First-principles data

[LAK on r2SCAN geometries] amorphous In-Ga-Zn-O (In:Ga:Zn = 4:2:3), O atom (neighbours In at 2.07 Å (which has 4 O), In at 2.08 Å (5 O), In at 2.10 Å (6 O); 3.32 Å from the defect) at an O vacancy (charge +1; the missing O was bonded to 3 In; nearest metals In at 2.1 Å, In at 2.1 Å, In at 2.5 Å, Zn at 2.9 Å and In at 3.3 Å) (remark: not checked against measurements; a learned potential made the glass; it may ionize in a larger cell; this form is never the stable one in HSE06): contact hyperfine parameter for O-17 = -65.3 MHz, smallest-magnitude ¹⁷O A-tensor principal component = -55.4 MHz, intermediate-magnitude ¹⁷O A-tensor principal component = -55.7 MHz, principal ¹⁷O hyperfine coupling constant of largest magnitude = -84.8 MHz
[LAK on r2SCAN geometries] amorphous Ga-Zn oxide (Ga:Zn = 1:2), O atom (neighbours Ga at 1.79 Å (which has 3 O), Zn at 1.94 Å (4 O), Zn at 1.96 Å (4 O); 3.13 Å from the defect) at an O vacancy (charge +1; the missing O was bonded to 1 Ga and 2 Zn; nearest metals Ga at 1.9 Å, Zn at 2.2 Å, Zn at 2.3 Å, Zn at 3.3 Å and Zn at 3.4 Å) (remark: not checked against measurements; a learned potential made the glass; this form is never the stable one in HSE06): contact hyperfine parameter for O-17 = -43.2 MHz, smallest-magnitude ¹⁷O A-tensor principal component = -33.7 MHz, intermediate-magnitude ¹⁷O A-tensor principal component = -34.2 MHz, principal ¹⁷O hyperfine coupling constant of largest magnitude = -61.7 MHz
[r2SCAN] reduced-density amorphous InGaZnO4 (ρ = 5.53 g cm⁻³), O atom (neighbours Ga at 1.82 Å (which has 3 O), Zn at 1.91 Å (4 O), Zn at 1.91 Å (4 O); 3.28 Å from the defect) at an O vacancy (charge +1; the missing O was bonded to 1 Ga and 2 Zn; nearest metals Ga at 1.8 Å, Zn at 1.9 Å, Zn at 2.2 Å, Zn at 3.2 Å and Zn at 3.5 Å) (remark: not checked against measurements; a learned potential made the glass; this form is never the stable one in HSE06): contact hyperfine parameter for O-17 = -74.0 MHz, smallest-magnitude ¹⁷O A-tensor principal component = -62.0 MHz, intermediate-magnitude ¹⁷O A-tensor principal component = -62.0 MHz, principal ¹⁷O hyperfine coupling constant of largest magnitude = -99.0 MHz
[LAK on r2SCAN geometries] amorphous In-Ga-Zn-O (In:Ga:Zn = 2:1:1), O atom (neighbours In at 2.05 Å (which has 5 O), In at 2.06 Å (5 O), In at 2.17 Å (6 O); 2.97 Å from the defect) at an O vacancy (charge +1; the missing O was bonded to 3 In and 1 Ga; nearest metals In at 1.9 Å, Ga at 2.2 Å, In at 2.7 Å, In at 3.4 Å and In at 3.6 Å) (remark: not checked against measurements; a learned potential made the glass; this form is never the stable one in HSE06): contact hyperfine parameter for O-17 = -63.1 MHz, smallest-magnitude ¹⁷O A-tensor principal component = -52.3 MHz, intermediate-magnitude ¹⁷O A-tensor principal component = -52.6 MHz, principal ¹⁷O hyperfine coupling constant of largest magnitude = -84.3 MHz
[HSE06 on r2SCAN geometries] amorphous In-Ga-Zn-O (In:Ga:Zn = 1:2:1), O atom (neighbours Ga at 1.85 Å (which has 3 O), In at 2.16 Å (4 O), In at 2.22 Å (5 O); 3.43 Å from the defect) at an O vacancy (charge +1; the missing O was bonded to 2 Ga and 1 Zn; nearest metals Zn at 1.8 Å, Ga at 1.8 Å, Ga at 2.9 Å, Ga at 3.2 Å and Ga at 3.2 Å) (remark: not checked against measurements; a learned potential made the glass; this form is never the stable one in HSE06): contact hyperfine parameter for O-17 = -32.6 MHz, smallest-magnitude ¹⁷O A-tensor principal component = -21.3 MHz, intermediate-magnitude ¹⁷O A-tensor principal component = -21.7 MHz, principal ¹⁷O hyperfine coupling constant of largest magnitude = -54.9 MHz
[LAK on r2SCAN geometries] amorphous GaZnO_x (Ga/Zn = 2/1), O atom (neighbours Ga at 1.83 Å (which has 3 O), Ga at 1.86 Å (4 O), Zn at 2.07 Å (4 O); 2.69 Å from the defect) at an O vacancy (charge +1; the missing O was bonded to 3 Ga; nearest metals Ga at 1.6 Å, Ga at 1.9 Å, Ga at 2.2 Å, Zn at 3.4 Å and Ga at 3.5 Å) (remark: not checked against measurements; a learned potential made the glass; this form is never the stable one in HSE06): contact hyperfine parameter for O-17 = -46.5 MHz, smallest-magnitude ¹⁷O A-tensor principal component = -31.3 MHz, intermediate-magnitude ¹⁷O A-tensor principal component = -32.0 MHz, principal ¹⁷O hyperfine coupling constant of largest magnitude = -76.1 MHz
[r2SCAN] amorphous InGaO_x (In/Ga = 1/5), O atom (neighbours Ga at 1.89 Å (which has 4 O), Ga at 1.95 Å (3 O), Ga at 2.02 Å (5 O); 2.61 Å from the defect) at an O vacancy (charge +1; the missing O was bonded to 3 Ga; nearest metals Ga at 1.8 Å, Ga at 2.2 Å, Ga at 2.2 Å, Ga at 2.7 Å and Ga at 3.4 Å) (remark: not checked against measurements; a learned potential made the glass; this form is never the stable one in HSE06): contact hyperfine parameter for O-17 = -79.0 MHz, smallest-magnitude ¹⁷O A-tensor principal component = -69.0 MHz, intermediate-magnitude ¹⁷O A-tensor principal component = -70.0 MHz, principal ¹⁷O hyperfine coupling constant of largest magnitude = -99.0 MHz
[r2SCAN] amorphous InGaO_x (In/Ga = 3/1), O atom (neighbours In at 2.12 Å (which has 5 O), In at 2.21 Å (5 O), In at 2.34 Å (5 O), In at 2.36 Å (6 O); 3.26 Å from the defect) at an O vacancy (charge +1; the missing O was bonded to 1 In and 2 Ga; nearest metals Ga at 1.7 Å, In at 2.1 Å, Ga at 2.4 Å, Ga at 2.7 Å and Ga at 3.5 Å) (remark: not checked against measurements; a learned potential made the glass; this form is never the stable one in HSE06): contact hyperfine parameter for O-17 = -43.9 MHz, smallest-magnitude ¹⁷O A-tensor principal component = -34.4 MHz, intermediate-magnitude ¹⁷O A-tensor principal component = -34.7 MHz, principal ¹⁷O hyperfine coupling constant of largest magnitude = -62.7 MHz
[r2SCAN] amorphous InZnO_x (In/Zn = 2/1), O atom (neighbours In at 2.19 Å (which has 6 O), Zn at 2.21 Å (4 O), In at 2.24 Å (5 O), In at 2.27 Å (6 O), In at 2.41 Å (4 O); 2.98 Å from the defect) at an O vacancy (charge +1; the missing O was bonded to 3 In and 1 Zn; nearest metals In at 1.8 Å, In at 2.2 Å, Zn at 2.2 Å, In at 2.8 Å and In at 3.6 Å) (remark: not checked against measurements; a learned potential made the glass; it may ionize in a larger cell; this form is never the stable one in HSE06): contact hyperfine parameter for O-17 = -69.0 MHz, smallest-magnitude ¹⁷O A-tensor principal component = -58.0 MHz, intermediate-magnitude ¹⁷O A-tensor principal component = -59.0 MHz, principal ¹⁷O hyperfine coupling constant of largest magnitude = -91.0 MHz
[r2SCAN] amorphous In-Ga-Zn-O (In:Ga:Zn = 5:1:3), O atom (neighbours Zn at 2.02 Å (which has 5 O), In at 2.15 Å (6 O), In at 2.22 Å (6 O), In at 2.22 Å (6 O); 2.43 Å from the defect) at interstitial H (charge 0; as H on metal; nearest metals Zn at 1.7 Å, In at 2.7 Å, In at 2.9 Å, Zn at 2.9 Å and In at 3.5 Å) (remark: a learned potential made the glass; the structure isn't a minimum in HSE06; this form is never the stable one in HSE06): contact hyperfine parameter for O-17 = -44.1 MHz, smallest-magnitude ¹⁷O A-tensor principal component = -25.3 MHz, intermediate-magnitude ¹⁷O A-tensor principal component = -25.6 MHz, principal ¹⁷O hyperfine coupling constant of largest magnitude = -81.4 MHz
[LAK on r2SCAN geometries] amorphous In-Ga-Zn-O (In:Ga:Zn = 3:1:2), O atom (neighbours Zn at 1.92 Å (which has 4 O), Zn at 2.07 Å (5 O), In at 2.15 Å (5 O), In at 2.24 Å (6 O); 2.36 Å from the defect) with the most spin in its sphere at interstitial H (charge 0; as H on metal; nearest metals Zn at 1.7 Å, In at 1.9 Å, In at 2.8 Å, Zn at 2.9 Å and Zn at 3.0 Å) (remark: a learned potential made the glass; the structure isn't a minimum in HSE06; this form is never the stable one in HSE06): contact hyperfine parameter for O-17 = -28.7 MHz, smallest-magnitude ¹⁷O A-tensor principal component = 0.5 MHz, intermediate-magnitude ¹⁷O A-tensor principal component = 1.0 MHz, principal ¹⁷O hyperfine coupling constant of largest magnitude = -87.6 MHz
[HSE06 on r2SCAN geometries] amorphous Ga-Zn oxide (Ga:Zn = 5:1), O atom (neighbours Ga at 1.88 Å (which has 4 O), Ga at 1.92 Å (3 O), Ga at 1.92 Å (5 O); 2.74 Å from the defect) at an O vacancy (charge +1; the missing O was bonded to 2 Ga and 1 Zn; nearest metals Ga at 1.6 Å, Zn at 2.0 Å, Ga at 2.5 Å, Ga at 2.8 Å and Ga at 3.2 Å) (remark: not checked against measurements; a learned potential made the glass; this form is never the stable one in HSE06): contact hyperfine parameter for O-17 = -75.3 MHz, smallest-magnitude ¹⁷O A-tensor principal component = -64.4 MHz, intermediate-magnitude ¹⁷O A-tensor principal component = -65.0 MHz, principal ¹⁷O hyperfine coupling constant of largest magnitude = -96.5 MHz
[LAK on r2SCAN geometries] amorphous In-Zn oxide (In:Zn = 1:1), O atom (neighbours Zn at 2.04 Å (which has 4 O), In at 2.09 Å (4 O), In at 2.21 Å (6 O), In at 2.26 Å (6 O); 3.61 Å from the defect) at an O vacancy (charge +1; the missing O was bonded to 2 In and 1 Zn; nearest metals In at 2.0 Å, Zn at 2.1 Å, In at 2.2 Å, In at 3.1 Å and In at 3.3 Å) (remark: not checked against measurements; a learned potential made the glass; it may ionize in a larger cell; this form is never the stable one in HSE06): contact hyperfine parameter for O-17 = -28.9 MHz, smallest-magnitude ¹⁷O A-tensor principal component = -21.5 MHz, intermediate-magnitude ¹⁷O A-tensor principal component = -21.7 MHz, principal ¹⁷O hyperfine coupling constant of largest magnitude = -43.6 MHz
[LAK on r2SCAN geometries] amorphous In-Ga-Zn-O (In:Ga:Zn = 1:1:2), O atom (neighbours Ga at 1.80 Å (which has 4 O), In at 2.12 Å (4 O), Zn at 2.17 Å (4 O), Zn at 2.32 Å (4 O); 2.92 Å from the defect) at an O vacancy (charge +1; the missing O was bonded to 1 In and 2 Zn; nearest metals Zn at 2.0 Å, Zn at 2.3 Å, In at 2.3 Å, Ga at 3.3 Å and Ga at 3.5 Å) (remark: not checked against measurements; a learned potential made the glass; it may ionize in a larger cell; this form is never the stable one in HSE06): contact hyperfine parameter for O-17 = -55.9 MHz, smallest-magnitude ¹⁷O A-tensor principal component = -47.0 MHz, intermediate-magnitude ¹⁷O A-tensor principal component = -47.4 MHz, principal ¹⁷O hyperfine coupling constant of largest magnitude = -73.4 MHz
[r2SCAN] amorphous In-Ga-Zn-O (In:Ga:Zn = 1:4:1), O atom (neighbours In at 2.01 Å (which has 5 O), In at 2.05 Å (5 O), In at 2.25 Å (5 O); 2.59 Å from the defect) at an O vacancy (charge +1; the missing O was bonded to 3 In and 1 Ga; nearest metals Ga at 1.9 Å, In at 2.3 Å, In at 2.6 Å, In at 2.6 Å and Ga at 3.2 Å) (remark: not checked against measurements; a learned potential made the glass; this form is never the stable one in HSE06): contact hyperfine parameter for O-17 = -41.8 MHz, smallest-magnitude ¹⁷O A-tensor principal component = -30.2 MHz, intermediate-magnitude ¹⁷O A-tensor principal component = -30.9 MHz, principal ¹⁷O hyperfine coupling constant of largest magnitude = -64.4 MHz
[r2SCAN] amorphous GaZnO_x (Ga/Zn = 1/1), O atom (neighbours Ga at 1.86 Å (which has 4 O), Ga at 1.91 Å (3 O), Ga at 1.92 Å (4 O); 3.04 Å from the defect) at an O vacancy (charge +1; the missing O was bonded to 1 Ga and 3 Zn; nearest metals Ga at 1.8 Å, Zn at 2.1 Å, Zn at 2.7 Å, Ga at 2.8 Å and Zn at 3.1 Å) (remark: not checked against measurements; a learned potential made the glass; this form is never the stable one in HSE06): contact hyperfine parameter for O-17 = -68.9 MHz, smallest-magnitude ¹⁷O A-tensor principal component = -60.8 MHz, intermediate-magnitude ¹⁷O A-tensor principal component = -61.1 MHz, principal ¹⁷O hyperfine coupling constant of largest magnitude = -84.7 MHz